a zero-bias MIM junction of FE Hf0.5Zr0.5O2(001) (Pca2_1) with W(110) on both sides (8 cation planes thick, ordered alloy, bcc W strained to fit the film, abrupt single-domain model, polarization counted from cubic fluorite, polarized from bottom to top, with one added H atom between cation planes 7 and 8 from the bottom, one per 79 Å², neutral cell, planes counted from the interface that the polarization points away from) was studied in r2SCAN+rVV10 (remark: not checked against measurements), where its mean cation Bader charge q_Bader in cation plane 7 equals 2.66 e and its mean cation Bader charge q_Bader in cation plane 8 equals 2.23 e.